First-principles data

| formula | theory | remark | energy of adsorption from the free atom (negative for stable adsorption) [eV] |
|---|---|---|---|
| Co monomer on Ta(110) with a quarter of the first-layer atoms replaced by Au | r2SCAN+rVV10 | this method missed its lab check on metal adatoms; the added element's arrangement is assumed | -4.393 |
| a single Ag adatom on θ-TaN(0001), with a full layer of NH in the places of the next N | RPBE | the same calculation in r2SCAN+rVV10 missed its lab check on metal adatoms; an idealized termination | -0.173 |
| Mg_1 on clean NiAl(110) | rev-vdW-DF2 | the same calculation in r2SCAN+rVV10 missed its lab check on metal adatoms | -1.613 |
| H/Mo(211) (single adatom) | DFT (PBEsol) | not checked against measurements | -3.209 |